Computed values

Formula; Space group; System; Method; Remark; Result
LaAlO3 glass; -; reaction La-O + HBr → La-Br + H-O of one molecule with one La-O bond, reaction product at a typical 2.43 Å bond, attacked La 8-fold coordinated by O, leaving O bound to 4 La at 103°, 105° and 110° to the bond; r²SCAN+rVV10; "a learned potential made the glass; other bonds change too; the molecule falls apart with no barrier; the attacked bond doesn't fully break"; "separation between the La under attack and the departing O 2.61 angstrom; La–Br_mol distance at the attacked La 2.90 angstrom; Br–H distance (Br from the molecule, H the transferred atom) 2.66 angstrom; distance between the leaving-group oxygen and the transferring hydrogen 1.00 angstrom"
gallium monophosphide (GaP); F-43m, #216; recoiling P atom, PKA coordinated by 4 Ga, 144-atom supercell, 0 K, recoil about 3° off [110] and 33° from the direction to a bonded neighbor, impact parameter 0.2 Å with the P atom 3.9 Å ahead, single trajectory, PKA energy 15.7 eV; r²SCAN molecular dynamics; -; "displacement of the primary knock-on atom from its lattice site at 40.01 fs 2.48 angstrom; displacement of the primary knock-on atom from its lattice site at 57.92 fs 3.02 angstrom; displacement of the primary knock-on atom from its lattice site at 86.61 fs 3.49 angstrom; displacement of the primary knock-on atom from its lattice site at 133.57 fs 3.58 angstrom; displacement of the primary knock-on atom from its lattice site at 192.74 fs 3.46 angstrom; displacement of the primary knock-on atom from its lattice site at 291.88 fs 3.39 angstrom"
pristine (110) surface of rutile SnO2; -; ordered monolayer of the alcohol C18H38O (R-OH → RO* + H*, R = octadecyl, H* on a surface anion), 1-molecule cell, 2.33 molecules/nm²; r²SCAN+rVV10 on rev-vdW-DF2 geometries; "this kind of calculation missed its lab check; sensitive to the slab's thickness; such changes were mostly too negative"; coating-induced work function change Δφ from the vacuum level shift under flat-band conditions -1.27 eV
reaction H2O2 + Ti(OH)3(OTiF2(OH)) → TiF2(OH)(OOH) + Ti(OH)4 in aqueous solution; -; 1 mol dm⁻³ in pure water, undissociated forms, no explicit solvent; ωB97M-V/C-PCM//B3LYP-D4; checked against only a few measurements; free-energy change ΔG from reactants to products at 25 °C 6.5 kJ mol⁻¹
Cu; Fm-3m; randomly placed Re atoms on Cu sites, 2.9 per 100 lattice sites; r²SCAN on PBEsol geometries; -; density of states at the Fermi level 0.33 states/(eV atom)
rutile TiO2 with 2 La for Ti and 1 W for Ti in 16 formula units; -; lowest arrangement found, stress-free, space group P1; r²SCAN+rVV10; "not checked against measurements; the rutile cell is partly reconstructed; the rutile cell can't hold a distortion that may lower it"; largest deviation of O from its ideal lattice site 0.61 angstrom
tantalum disilicide (TaSi2); P6222, #180; B diffusing interstitially; PBEsol on rescaled r²SCAN geometries; "not checked against measurements; by separate channels that join only at a higher energy"; "diffusion barrier in the (001) plane without zero-point correction 1.99 eV; energy barrier to diffusion parallel to the (001) plane with zero-point vibrational energy from r2SCAN 1.96 eV"
amorphous Ta2O5 with 4.7 OH per nm²; -; "C atom (in C8H20N2OTa; bonded to 3 H and C; C-C 1.52 Å) of the adsorbed product of the step O-Ta(NtBu)(NEt2)2* + H2O → O-Ta(NtBu)(NEt2)(OH)* + HNEt2 (earlier: Ta(NtBu)(NEt2)3 binds at O-H and loses NEt2 as HNEt2), coverage 0.79 per nm²"; r²SCAN on r²SCAN+rVV10 geometries; "one small patch, and a learned potential made the glass; the surface is metastable, as it has a lower form; the product may have lower forms"; "ground-state q_Bader(C) -0.01 e; QTAIM charge of C in the presence of the core hole, including the hole's charge -1.10 e; adsorbate's uptake of Bader electrons in response to core ionisation (overstates the charge transfer) 0.07"
W on Ga's site with added H near the interface of amorphous Al2O3 on β-Ga2O3(-201); -; 7.0 Å inside β-phase Ga2O3 from interface #1; r2SCAN; "one site in one model; the passivant doesn't stay bonded at the defect; its depth differs with its charge; not checked against measurements"; "binding energy (positive if bound) relative to interstitial H 4.3 Å into the β-Ga2O3 (Fermi level at the VBM of β-Ga2O3) -1.02 eV; binding energy (positive if bound) relative to interstitial H 4.3 Å into the β-Ga2O3 (Fermi level at the CBM of β-Ga2O3) -0.15 eV"
baddeleyite (zirconium oxide); -; Au-for-Zr substitution, charge +2, spin 1/2, about C1 symmetry, nucleus: Au with 6 O at 1.96 to 2.07 Å, part of the defect, 2.89 Å from the atom with the most spin; r²SCAN on HSE06 geometries; -; spin-up minus spin-down electron count in the atom's Voronoi cell -0.004 electrons
intermediate of the gas-phase oxidative addition Rh(EtCp) + PH3 → RhH(EtCp)(PH2); -; triplet spin state, new bonds formed and old bonds not yet broken; PBE0-D3(BJ)//ωB97X-D3(BJ); not checked against measurements; relative enthalpy ΔH at 298 K (isolated reactants taken as zero) -128.9 kJ mol⁻¹
ScAl; Pm-3m, #221; Ni diffusion via vacancies, Al-substitutional, in a pair with V_Al, rich limits at Δμ_i = 0 or zero vacancy formation energy, whichever is reached first, without other compounds; RPBE on r²SCAN geometries; "the same calculation in r2SCAN missed its lab check; the whole cell distorts, so it may depend on the cell's size; diffusion in real samples may be far faster"; "E_a for diffusion, equilibrium c_v, Sc-rich 2.33 eV; E_a for diffusion, equilibrium c_v, Al-rich 3.20 eV"
Mo; Im-3m; ordered alloy with Al on 1 of 16 Mo sites, neutral Mo15Al cell of symmetry Pm-3m, in tension along [100], other stresses relaxed; r2SCAN; -; "length of the most stretched Mo–Mo bond at 12.5% tensile strain 3.604 angstrom; length of the most stretched Mo–Mo bond at 13.6% tensile strain 3.641 angstrom; length of the most stretched Mo–Mo bond at 15% tensile strain 3.696 angstrom; length of the most stretched Mo–Mo bond at 17.5% tensile strain 3.758 angstrom"
oxidative reaction of H2O2 with the Si–H bond of the silicon model cluster Si(SiH3)3–H in aqueous medium; -; oxidation by a one-step mechanism, 1 mol dm⁻³ etchant, 6 explicit water molecules added; ωB97M-V/C-PCM//B3LYP-D4; this method missed its lab check; "ΔG(separated reactants → reactant complex) at 25 °C 38.2 kJ mol⁻¹; G(TS) − G(separated reactants) at 25 °C for forming Si-O and H-O while breaking Si-H and O-O 152.0 kJ mol⁻¹; free energy of the product complex with respect to the isolated reactants at 25 °C -372.4 kJ mol⁻¹"
Ir(acac)3 adsorbed on Ir(111) precovered with 23.6 B per nm²; -; 1.61 nm² cell, acac: acetylacetonate; RPBE//rev-vdW-DF2; "the same calculation in rev-vdW-DF2 missed its lab check on clean surfaces; the search may have missed a lower arrangement of the layer; the clean surface was searched harder than the layer"; adsorption energy difference from the bare surface (positive if weaker) -1.49 eV
clean Ge(001)-(2×1) surface; -; "reaction AsH3(g) → AsH2* + H* (dissociative adsorption; AsH2 goes to the B atom and H to the Ge atom) at the two atoms of one dimer (bare Ge and bare B), A = 2.56 nm² per surface cell"; r²SCAN+rVV10; not checked against measurements; "pre-reaction adsorption energy, negative when bound -0.90 eV; E_rxn (product vs. separated reactants) -1.58 eV; reaction energy ΔE, separated reactants → product, at the most favorable site found -1.96 eV"